Calculated properties

compound, system, functional, remark, quadrupole coupling C_Q of ¹⁷O [MHz]
amorphous-phase InGaZnO4, "O atom (bonded to 1 Ga and 3 Zn; to 1 In, 1 Ga and 3 Zn without the defect; 2.77 Å from the defect) at an O vacancy (charge +2; the missing O was bonded to 2 In, 1 Ga and 1 Zn; nearest metals Ga at 2.2 Å, Zn at 2.4 Å, In at 2.4 Å, In at 3.0 Å and Zn at 3.4 Å)", LAK on r²SCAN geometries, such values missed their lab check; a learned potential made the glass, 2.33